First-principles data

* InAgAuPd (P4₂/mmc), neutral Vac_In defect, 32-atom supercell, referenced to the pure elements: HSE06 hybrid DFT (remark: doubtful: it includes the strain energy of another functional's geometry) defect formation energy 1.51 eV
* TaFe4Zn (F-43m), neutral N interstitial, 24-atom cell, from the pure elements: OFR2 (remark: doubtful: it includes the strain energy of another functional's geometry) defect formation energy 0.40 eV
* Sn₂MnZr₆ (P-62m), neutral Zr_Sn defect, 27-atom supercell, referenced to the pure elements: r2SCAN meta-GGA defect formation energy 1.93 eV
* Al₂Pd₂Ti₃ (R-3m), neutral Vac_Ti defect (next to 6 Al, 6 Pd and 2 Ti), 28-atom supercell, referenced to the pure elements: HSE06 hybrid DFT (remark: doubtful: it includes the strain energy of another functional's geometry) defect formation energy 1.77 eV
* YbCoIn5 (P4/mmm), neutral Yb vacancy, 28-atom cell, from the pure elements: r2SCAN+rVV10 defect formation energy 2.54 eV
* AgCoTi₄ (P4/mmm), neutral Vac_Ag defect, 24-atom supercell, referenced to the pure elements: r2SCAN meta-GGA defect formation energy 1.51 eV
* Ti₂La₂O₇ (C2/m), neutral Vac_Ti defect, 33-atom supercell, referenced to the pure elements: DFT-LDA (remark: doubtful: it includes the strain energy of another functional's geometry) defect formation energy 13.41 eV
* Al₆Ni₂CoRu₃ (I4/mmm), neutral Al_Ru defect (site 2 of 2), 24-atom supercell, referenced to the pure elements: r2SCAN-L (remark: doubtful: it includes the strain energy of another functional's geometry) defect formation energy 2.06 eV
* ordered Cd₀.₅Hg₀.₅Te (P2₁/c), neutral Vac_Te defect (site 2 of 2), 32-atom supercell, referenced to the pure elements: rVV10 defect formation energy 1.21 eV
* Hf2NbPd9 (P4/mmm), neutral Hf vacancy, 24-atom cell, from the pure elements: PET-OMat-S (machine-learned potential) defect formation energy 2.93 eV
* CdNa₆Ge₂ (C2/m), neutral Vac_Ge defect, 36-atom supercell, referenced to the pure elements: HSE06 hybrid DFT (remark: doubtful: it includes the strain energy of another functional's geometry) defect formation energy 1.30 eV
* Ca₃GeN (Pm-3m), neutral Ge_N defect, 35-atom supercell, referenced to the pure elements: DFT (PBEsol) defect formation energy 3.78 eV